First-principles data

| Formula | Space group | System | Functional | Remark | Spectral width of the emission at T = 300 K (e⁻ capture, initial q = 0) [eV] |
|---|---|---|---|---|---|
| TiZrPb₂O₆ | R3m | Ir-on-Pb substitution (Ir_Pb), on the 3a site with 9 O neighbours at a mean 2.77 Å | HSE06 hybrid DFT | a lower state may be missing | 0.61 |